| formula | space group | system | method | result |
|---|---|---|---|---|
| Th4N2Bi2SO | C222 | - | M06-HF | calculated minimum direct band gap 5.161 eV |
| Na-Ba-Hg-Bi compound NaBaHgBi | F-43m | +1% biaxial strain in the (111) plane | LMBJ | calculated minimum direct band gap 1.171 eV |
| Ti2Si5C7 | R3m | -2.25% biaxial strain in the (0001) plane, other dimensions held | HSE06 hybrid DFT | calculated minimum direct band gap 1.796 eV |
| Na2HCl | P4/mmm | - | HSE06 hybrid DFT | calculated minimum direct band gap 4.950 eV; harmonic average of the effective mass of holes over crystal directions 1.296 m₀ |
| CsPdO6Br | P312 | +0.75% biaxial strain in the (11-20) plane | DD-r²SCANH | calculated minimum direct band gap 3.863 eV |
| LiZnSeH | R-3m | - | PBEsol+D3(BJ) | calculated minimum direct band gap 2.022 eV |
| Li2InBS4 | I-4 | - | HSE06 hybrid DFT | calculated minimum direct band gap 4.189 eV |
| GeSb6S10 | R-3m | -3% biaxial strain in the (0001) plane | HSE06 hybrid DFT | calculated minimum direct band gap 0.813 eV |